DFT results

compound & space group & theory & density ρ [g/cm^3] & E$_{hull}$ (compound itself excluded from the hull) [meV/atom] & atomisation energy per atom [eV atom⁻¹] \\
\hline
Ag$_{2}$Zr(PO$_{4}$)$_{2}$ & P-3, trigonal & r2SCAN+rVV10 & 4.53 & 52 & 5.50 \\